Chevrel phase Mo₆LuS₈ by r2SCAN, for the best-conducting or the mean polarisation (remark: above a zero of ε1 at 0.55 eV that is too damped to count) → lowest plasmon energy (best-conducting or mean polarization) 21.90 eV
SnNiLi in R-3m, no. 166, wavelength: 633, thickness: 10 by PBEsol, for the best-conducting or the mean polarisation → lowest plasmon energy (best-conducting or mean polarization) 13.48 eV
KCdSn3 in I4mm by r2SCAN, for the best-conducting or the mean polarisation (remark: above a zero of ε1 at 2.05 eV that is too damped to count) → lowest plasmon energy (best-conducting or mean polarization) 10.87 eV
2H-NiAgO₂ in P6₃/mmc, no. 194 by r2SCAN, for the best-conducting or the mean polarisation → lowest plasmon energy (best-conducting or mean polarization) 7.95 eV
PdCa₂SiC₆ in P-6m2, no. 187, wavelength: 633, thickness: 10 by PBEsol, for the best-conducting or the mean polarisation (remark: above a zero of ε1 at 2.73 eV that is too damped to count) → lowest plasmon energy (best-conducting or mean polarization) 18.66 eV
Th₃CO in P3m1, no. 156 by r2SCAN, for the best-conducting or the mean polarisation → lowest plasmon energy (best-conducting or mean polarization) 13.89 eV
Hg₇Sb₂ in R-3, no. 148 by r2SCAN+rVV10, for the best-conducting or the mean polarisation → lowest plasmon energy (best-conducting or mean polarization) 10.40 eV
InTi₂N MAX phase by r2SCAN+rVV10, for the best-conducting or the mean polarisation → lowest plasmon energy (best-conducting or mean polarization) 14.55 eV
Sn₂In₂K in I4/mmm, no. 139 by r2SCAN, for the best-conducting or the mean polarisation (remark: above a zero of ε1 at 2.03 eV that is too damped to count) → lowest plasmon energy (best-conducting or mean polarization) 10.92 eV
TiSc₂N₃ in I4/mmm, no. 139 by r2SCAN, for the best-conducting or the mean polarisation → lowest plasmon energy (best-conducting or mean polarization) 1.58 eV
LuTe in P6₃/mmc, no. 194 by r2SCAN+rVV10, for the best-conducting or the mean polarisation → lowest plasmon energy (best-conducting or mean polarization) 16.94 eV
LiCuSb in F-43m, wavelength: 555, thickness: 10 by PBEsol, for the best-conducting or the mean polarisation → lowest plasmon energy (best-conducting or mean polarization) 2.41 eV
BiPtMg in F-43m, no. 216 by r2SCAN+rVV10, for the best-conducting or the mean polarisation → lowest plasmon energy (best-conducting or mean polarization) 14.08 eV
ZrSb₂ in Pnma, no. 62 by r2SCAN+rVV10, for the best-conducting or the mean polarisation → lowest plasmon energy (best-conducting or mean polarization) 16.94 eV
HfSiS in P4/nmm, no. 129 by r2SCAN, for the best-conducting or the mean polarisation → lowest plasmon energy (best-conducting or mean polarization) 20.93 eV
C14 Be₂V by r2SCAN, for the best-conducting or the mean polarisation → lowest plasmon energy (best-conducting or mean polarization) 20.54 eV
Cu₅Y₆Si₇ in P-62m, no. 189, wavelength: 633, thickness: 10 by PBEsol, for the best-conducting or the mean polarisation (remark: above a zero of ε1 at 1.92 eV that is too damped to count) → lowest plasmon energy (best-conducting or mean polarization) 15.15 eV
CaPd2Al3 in P6/mmm, wavelength: 633, thickness: 10 by PBE, for the best-conducting or the mean polarisation → lowest plasmon energy (best-conducting or mean polarization) 14.91 eV
CaGeN in P4/nmm, no. 129, wavelength: 550, thickness: 20 by r2SCAN+rVV10, for the best-conducting or the mean polarisation → lowest plasmon energy (best-conducting or mean polarization) 2.88 eV
AuCa in Cmcm, no. 63 by r2SCAN, for the best-conducting or the mean polarisation (remark: above a zero of ε1 at 2.38 eV that is too damped to count) → lowest plasmon energy (best-conducting or mean polarization) 8.13 eV
Pd₂CaP₂ in I4/mmm, no. 139 by r2SCAN+rVV10, for the best-conducting or the mean polarisation → lowest plasmon energy (best-conducting or mean polarization) 15.50 eV
ZnSc₃C₄ in Immm, no. 71, wavelength: 633, thickness: 10 by PBE, for the best-conducting or the mean polarisation → lowest plasmon energy (best-conducting or mean polarization) 11.85 eV
Mg₇Sr₂LiP₂ in P4/nmm, no. 129 by r2SCAN, for the best-conducting or the mean polarisation → lowest plasmon energy (best-conducting or mean polarization) 12.68 eV
Zr₃Te in I-4, no. 82, wavelength: 633, thickness: 10 by r2SCAN, for the best-conducting or the mean polarisation (remark: above a zero of ε1 at 0.49 eV that is too damped to count) → lowest plasmon energy (best-conducting or mean polarization) 17.85 eV
SrSbSeIF in P4/nmm, no. 129 by r2SCAN, for the best-conducting or the mean polarisation → lowest plasmon energy (best-conducting or mean polarization) 3.67 eV
Cu₄MgY in F-43m, no. 216 by r2SCAN, for the best-conducting or the mean polarisation → lowest plasmon energy (best-conducting or mean polarization) 10.16 eV
Sn₂Ag₂Ba in I4/mmm, no. 139 by r2SCAN, for the best-conducting or the mean polarisation → lowest plasmon energy (best-conducting or mean polarization) 11.19 eV
Sn₄Ba₃F₂ in I4/mmm, no. 139 by r2SCAN+rVV10, for the best-conducting or the mean polarisation → lowest plasmon energy (best-conducting or mean polarization) 8.52 eV
Sn2NbS2 in R3m, wavelength: 633, thickness: 10 by r2SCAN, for the best-conducting or the mean polarisation → lowest plasmon energy (best-conducting or mean polarization) 4.42 eV
NbTiSe₄ in P2/m, no. 10 by r2SCAN, for the best-conducting or the mean polarisation (remark: above a zero of ε1 at 2.23 eV that is too damped to count) → lowest plasmon energy (best-conducting or mean polarization) 20.00 eV
Ca2Pt2Ga in C2/c by r2SCAN, for the best-conducting or the mean polarisation → lowest plasmon energy (best-conducting or mean polarization) 11.39 eV
HgMgBaP in P4/nmm, no. 129 by r2SCAN+rVV10, for the best-conducting or the mean polarisation → lowest plasmon energy (best-conducting or mean polarization) 10.95 eV